DFT results

Task: estimate the PBE0-D3(BJ) result for gaseous [ZnHMe]2.
Answer: shortest Zn-H bond in the coordination sphere of the central atom 1.733 angstrom, longest center-to-ligand Zn-H distance 1.755 angstrom, central-atom-to-ligand Zn-C distance 1.932 angstrom, IAO atomic charge at the Zn centre 1.21 e, atoms-in-molecules (AIM) charge of the central Zn atom 0.82 e and distance between the two central atoms 2.435 angstrom